compound & space group & case & functional & remark & result \\
\hline
AgMnO$_{2}$ & C2/m, no. 12 & - & PBEsol+DMFT & not the ground state & highest long-lived on-site d-electron moment in the paramagnetic (PM) phase 3.902 μB; highest instantaneous on-site magnetic moment of the d electrons 3.979 μB \\
Al$_{2}$Fe$_{3}$ & Fdd2, no. 43 & - & PBEsol+DMFT & - & highest long-lived on-site d-electron moment in the paramagnetic (PM) phase 1.318 μB; highest instantaneous on-site magnetic moment of the d electrons 2.090 μB; QP mass enhancement 2.925 \\
Sc2MnTiO6 & R3 & V substituting for Ti, 1 in 4 & PBEsol+DMFT & - & highest long-lived on-site d-electron moment in the paramagnetic (PM) phase 4.785 μB; highest instantaneous on-site magnetic moment of the d electrons 4.808 μB \\
Se$_{4}$VZr & P2/m, no. 10 & freestanding sheet, thickness 1 layer & PBEsol+DMFT & - & highest long-lived on-site d-electron moment in the paramagnetic (PM) phase 1.142 μB; highest instantaneous on-site magnetic moment of the d electrons 2.033 μB; QP mass enhancement 1.993 \\
V3TeSe5 & Cm & - & PBEsol+DMFT & - & highest long-lived on-site d-electron moment in the paramagnetic (PM) phase 0.589 μB; highest instantaneous on-site magnetic moment of the d electrons 1.945 μB; QP mass enhancement 1.445 \\
β-YDS & C2/m, no. 12 & Mo dopant on a Si site, site fraction 1/6 & PBEsol+DMFT & - & highest long-lived on-site d-electron moment in the paramagnetic (PM) phase 1.776 μB; highest instantaneous on-site magnetic moment of the d electrons 2.142 μB \\
Ni$_{5}$Ru & Pmmn, no. 59 & (010)-oriented surface, 7.5 Å slab & PBEsol+DMFT & - & highest long-lived on-site d-electron moment in the paramagnetic (PM) phase 0.413 μB; highest instantaneous on-site magnetic moment of the d electrons 1.591 μB; QP mass enhancement 1.990 \\
A15 Nb3Pt & Pm-3n & Pb substituting for Nb, 8.33% Pb & PBEsol+DMFT & - & highest long-lived on-site d-electron moment in the paramagnetic (PM) phase 0.160 μB; highest instantaneous on-site magnetic moment of the d electrons 1.744 μB \\
HfN$_{4}$Nb$_{2}$V & P3m1, no. 156 & - & PBEsol+DMFT & - & highest long-lived on-site d-electron moment in the paramagnetic (PM) phase 0.182 μB; highest instantaneous on-site magnetic moment of the d electrons 1.731 μB \\
Ga$_{4}$Mn & R$\bar{3}$m, no. 166 & W dopant on a Mn site, site fraction 1/6 & PBEsol+DMFT & - & highest long-lived on-site d-electron moment in the paramagnetic (PM) phase 0.621 μB; highest instantaneous on-site magnetic moment of the d electrons 1.978 μB \\
Mn$_{3}$Sn$_{2}$ & R$\bar{3}$m, no. 166 & - & PBEsol+DMFT & not the ground state & highest long-lived on-site d-electron moment in the paramagnetic (PM) phase 1.640 μB; highest instantaneous on-site magnetic moment of the d electrons 2.503 μB; QP mass enhancement 3.816 \\
Fe$_{2}$MnNi & P4mm, no. 99 & (110)-oriented surface, 3.4 Å slab & PBEsol+DMFT & - & highest long-lived on-site d-electron moment in the paramagnetic (PM) phase 3.759 μB; highest instantaneous on-site magnetic moment of the d electrons 3.864 μB \\
FeLiNbSn & F$\bar{4}$3m, no. 216 & neutral Sn on the Nb site, 32-atom simulation cell & PBEsol+DMFT & - & highest long-lived on-site d-electron moment in the paramagnetic (PM) phase 0.274 μB; highest instantaneous on-site magnetic moment of the d electrons 1.759 μB \\
LaCo2 & Fd-3m & Rh substituting for Co, 6.25% Rh & PBEsol+DMFT & - & highest long-lived on-site d-electron moment in the paramagnetic (PM) phase 0.401 μB; highest instantaneous on-site magnetic moment of the d electrons 1.502 μB \\
Y2CoPdC & C2/m & - & PBEsol+DMFT & - & highest long-lived on-site d-electron moment in the paramagnetic (PM) phase 0.208 μB; highest instantaneous on-site magnetic moment of the d electrons 1.480 μB; QP mass enhancement 1.214 \\
FeB & Cmcm & As substituting for Fe, 1 in 12 & PBEsol+DMFT & - & highest long-lived on-site d-electron moment in the paramagnetic (PM) phase 1.019 μB; highest instantaneous on-site magnetic moment of the d electrons 1.951 μB \\
BaP$_{4}$Pd$_{2}$ & I4/mmm, no. 139 & S dopant on a P site, site fraction 1/16 & PBEsol+DMFT & - & highest long-lived on-site d-electron moment in the paramagnetic (PM) phase 0.023 μB; highest instantaneous on-site magnetic moment of the d electrons 0.723 μB \\
Cs$_{2}$PdSb$_{2}$ & Cmcm, no. 63 & (010)-oriented surface, 7.5 Å slab & PBEsol+DMFT & - & highest long-lived on-site d-electron moment in the paramagnetic (PM) phase 0.004 μB; highest instantaneous on-site magnetic moment of the d electrons 0.631 μB \\
CGaMo$_{2}$ & R3m, no. 160 & Mn dopant on a Mo site (site 1 of 2), Mn doping level: 7.14% & PBEsol+DMFT & - & highest long-lived on-site d-electron moment in the paramagnetic (PM) phase 2.291 μB; highest instantaneous on-site magnetic moment of the d electrons 2.789 μB \\
MgS$_{4}$ScTi & Imma, no. 74 & F dopant on a S site (next to 1 Mg, 1 Sc and 2 Ti), F doping level: 12.5% & PBEsol+DMFT & - & highest long-lived on-site d-electron moment in the paramagnetic (PM) phase 1.192 μB; highest instantaneous on-site magnetic moment of the d electrons 1.739 μB \\
sigma-nickel diphosphate & P2$_{1}$/c, no. 14 & (010)-oriented surface, 4.9 Å slab & PBEsol+DMFT & not the ground state & highest long-lived on-site d-electron moment in the paramagnetic (PM) phase 1.913 μB; highest instantaneous on-site magnetic moment of the d electrons 1.936 μB \\
hexagonal gallium(II) sulfide & - & Cr dopant on a Ga site, site fraction 1/16 & PBEsol+DMFT & - & highest long-lived on-site d-electron moment in the paramagnetic (PM) phase 3.307 μB; highest instantaneous on-site magnetic moment of the d electrons 3.540 μB \\
HfNiRh$_{4}$Zn$_{2}$ & P4/mmm, no. 123 & - & PBEsol+DMFT & - & highest long-lived on-site d-electron moment in the paramagnetic (PM) phase 0.587 μB; highest instantaneous on-site magnetic moment of the d electrons 1.153 μB \\
2H-vanadium diselenide & P6$_{3}$/mmc, no. 194 & neutral H interstitial, 24-atom simulation cell & PBEsol+DMFT & - & highest long-lived on-site d-electron moment in the paramagnetic (PM) phase 0.606 μB; highest instantaneous on-site magnetic moment of the d electrons 1.870 μB \\
BaCoO$_{6}$SrW & F$\bar{4}$3m, no. 216 & neutral Sr-site vacancy, 40-atom simulation cell & PBEsol+DMFT & not the ground state; doubtful: the run may have ended in a false, metastable or unconverged electronic or spin state & highest long-lived on-site d-electron moment in the paramagnetic (PM) phase 3.760 μB; highest instantaneous on-site magnetic moment of the d electrons 3.794 μB \\
Mg$_{2}$MnRh$_{3}$ & P4/mmm, no. 123 & neutral Mg-site vacancy, 24-atom simulation cell & PBEsol+DMFT & - & highest long-lived on-site d-electron moment in the paramagnetic (PM) phase 3.633 μB; highest instantaneous on-site magnetic moment of the d electrons 3.791 μB \\
C$_{3}$Hf$_{2}$Mo$_{2}$ & C2/m, no. 12 & - & PBEsol+DMFT & - & highest long-lived on-site d-electron moment in the paramagnetic (PM) phase 0.119 μB; highest instantaneous on-site magnetic moment of the d electrons 1.735 μB; QP mass enhancement 1.077 \\
B1 scandium mononitride & - & Mo dopant on a Sc site, site fraction 1/16 & PBEsol+DMFT & - & highest long-lived on-site d-electron moment in the paramagnetic (PM) phase 1.254 μB; highest instantaneous on-site magnetic moment of the d electrons 2.028 μB \\
SiTaZr & - & slab cut parallel to the (001) plane, around 7 Å in thickness, indices relative to the ordered structure's axes, outermost Zr exchanged for Ti & PBEsol+DMFT & - & highest long-lived on-site d-electron moment in the paramagnetic (PM) phase 0.253 μB; highest instantaneous on-site magnetic moment of the d electrons 1.646 μB; QP mass enhancement 1.191 \\
GaIr$_{4}$TiZn$_{2}$ & P4/mmm, no. 123 & - & PBEsol+DMFT & - & highest long-lived on-site d-electron moment in the paramagnetic (PM) phase 0.044 μB; highest instantaneous on-site magnetic moment of the d electrons 1.524 μB \\
Ni2SnTe2 & P63/mmc & sheet, 2 layers & PBEsol+DMFT & - & highest long-lived on-site d-electron moment in the paramagnetic (PM) phase 0.075 μB; highest instantaneous on-site magnetic moment of the d electrons 0.982 μB; QP mass enhancement 1.184 \\
ordered Ta$_{0.5}$Nb$_{0.5}$W$_{0.5}$Mo$_{0.5}$ & Cmm2, no. 35 & Zr dopant on a Ta site, site fraction 1/9 & PBEsol+DMFT & - & highest long-lived on-site d-electron moment in the paramagnetic (PM) phase 0.086 μB; highest instantaneous on-site magnetic moment of the d electrons 1.757 μB \\